{"formula": "InCuTi", "sg": "P6₃/mmc, No. 194", "xc": "DFT-r2SCAN", "heat of formation [eV/atom]": -0.15}
{"formula": "In₂MgO₄", "sg": "Imma, No. 74", "xc": "r²SCAN+rVV10", "heat of formation [eV/atom]": -2.19}